Computed values

Task: estimate the r2SCAN+rVV10 result for a free-standing (101) film of 8 cation layers cut from polar orthorhombic (Pca21) Hf0.5Zr0.5O2 (polar axis c, Hf and Zr in alternate planes, with 4 H2O taken up on each face per 37 Å² cell) (remark: not checked against measurements; it may have no barrier to the lower form; only metastable).
Answer: spacing between cation layers 7 and 8 (counted from the polarization's positive face) 1.845 Å

Task: estimate the r2SCAN+rVV10 result for an isolated slab with 8 metal-atom layers built from bulk ferroelectric Pca21 ZrO2 in the (001) orientation ([001] polar axis, two-sided H2O adsorption, 2 per side per 27 Å² cell, sides defined by the as-cut polarization) (remark: not checked against measurements; the film left that phase as it relaxed, and what it became depends on the search).
Answer: spacing between cation layers 7 and 8 (counted from the polarization's positive face) 2.833 Å

Task: estimate the r2SCAN+rVV10 result for a free-standing (101) film of 8 cation layers cut from polar orthorhombic (Pca21) HfO2 (polar axis c, in-plane lattice relaxed, with areas as cut, with 1 × (OH⁻ added on the positive face and H⁺ added on the negative face) per 36 Å² cell) (remark: not checked against measurements).
Answer: spacing between cation layers 7 and 8 (counted from the polarization's positive face) 1.632 Å